Calculated properties

* La3Cu9Ga2 (Immm): r2SCAN interband ε2 (0.5 eV) 104, interband ε2 (0.75 eV) 65, interband ε2 (1 eV) 45, interband ε2 (1.25 eV) 36, interband ε2 (1.5 eV) 28, interband ε2 (2 eV) 17
* YAg3 (Pmmn): r2SCAN interband ε2 (0.5 eV) 87, interband ε2 (0.75 eV) 53, interband ε2 (1 eV) 30, interband ε2 (1.25 eV) 22, interband ε2 (1.5 eV) 15, interband ε2 (2 eV) 12
* SiAsPo$_{3}$ (No. 148): r2SCAN+rVV10 interband ε2 (0.5 eV) 5.0, interband ε2 (0.75 eV) 10, interband ε2 (1 eV) 18, interband ε2 (1.25 eV) 42, interband ε2 (1.5 eV) 37, interband ε2 (2 eV) 34
* Sc$_{2}$Ag$_{4}$In (No. 166): r2SCAN interband ε2 (3 eV) 9.8, interband ε2 (5 eV) 7.0